Computed values

We ran r²SCAN on Be3ZnSe4 (space group P-43m, no. 215) (at a pressure of 8 GPa) and found that its cell length a is 5.143 angstrom, its crystal density is 4.984 g/cc, its mean nearest-neighbor separation is 2.211 angstrom, its shortest Be–X distance (X in the first shell) is 2.192 angstrom, its distance from Be to its farthest first-shell neighbor is 2.192 angstrom and its ΔV/V0 is -8.428 %.
When CaSnF6 (space group P312, no. 149) (at a pressure of 8 GPa) is calculated with LDA, the V/N is 12.3 Å3/atom.
When LiGaSTe (space group Cc, no. 9) is calculated with r²SCAN (remark: doubtful), the average electron effective mass is 0.53 m_e.
When MgHg2BeZn2S6 (space group Cm, no. 8) is calculated with HSE06, the computed band-gap energy is 2.25 eV.
When La2PtCuC (space group P4/mmm, no. 123) is calculated with r²SCAN, the formation energy is -0.42 eV atom⁻¹.
We ran PBEsol on TaCo2Ga (space group Fm-3m, no. 225) ((001) biaxial strain, ε = -1.2%) and found that its magnetic moment per atom is 0.48 μ_B/atom.
We ran AM05 on AgPtNiZn (space group I-4m2, no. 119) (using the MgPtNiZn cell parameters) and found that its near-Fermi-level density of states (DOS, window half-width ≈ 0.2 eV) is 0.518 states/eV per atom, its average Fermi velocity is 5.238 10⁵ m/s and its largest local spin magnetic moment μ_spin is 0.000 μB.
We ran HSE06 on LaRu (space group Pm-3m, no. 221) (remark: without LO-TO splitting) and found that its highest-frequency Γ mode without LO–TO splitting is 118 cm-1.
When BiInS3 (space group R-3, no. 148) is calculated with PBEsol, the harmonic average of the effective mass of holes over crystal directions is 1.020 m_e, the VRH shear modulus G is 20.06 GPa, the E_VRH is 55.03 GPa, the C11 is 102.4 GPa, the C12 is 61.95 GPa and the C13 is 56.37 GPa.
We ran r²SCAN on Y2BiO2 (space group I4/mmm, no. 139) and found that its wavenumber of the lowest-lying optical phonon at the Brillouin zone centre (negative if imaginary) is 58.57 cm-1.
When TiPd2Cu (space group I4/mmm, no. 139) (using the HfPd2Cu cell parameters) is calculated with rev-vdW-DF2, the near-Fermi-level density of states (DOS, window half-width ≈ 0.2 eV) is 0.540 states/eV per atom and the average Fermi velocity is 3.743 10⁵ m/s.
We ran r²SCAN on Cd8S6SeTe (space group R3m) (+2% uniaxial strain along [0001]) and found that its V/N is 27.1 Å3/atom.